Calculations on Sr2ZrNbO6 in P4/m with PBEsol yield a density ρ of 5.679 g/cm^3, an avg. NN distance r_NN of 2.146 Å, a unit-cell parameter a of 5.686 Å, a c-axis length of 4.119 Å and a mean bond length between the Nb site and its 6 nearest neighbours of 2.027 Å.